Calculations on a Li dopant on an Ag site in Pd5Au4Ag2 (P-1) (1 of 6 replaced) with DFT (LDA) (remark: doubtful: it includes the strain energy of another functional's geometry) yield a substitution energy of -1.09 eV. Calculations on a neutral Cs interstitial in CsPdO6I (P312) (27-atom simulation cell, with respect to the elemental phases) with WC (remark: doubtful) yield a defect formation energy of -2.02 eV. With DFT-PBEsol, we obtain for a Zr dopant on a vanadium site in kagome-staircase nickel orthovanadate (1 of 4 replaced) a net spin moment of the cell of 11 μB and a largest spin moment on one atom of 1.474 μB. Calculations on a (110)-oriented Cs5HF4 surface (I4/m) (6.7 Å thick film) with hybrid DFT (HSE06) yield a calculated band gap of 3.25 eV.